Calculated properties

Crystal  Theory  Ru-C bond distance to the departing ligand in the reactant complex [angstrom]
gas-phase reaction Ru(C5Me5)2 → Ru(C5Me5) + C5Me5  PBE0-D3(BJ)  2.169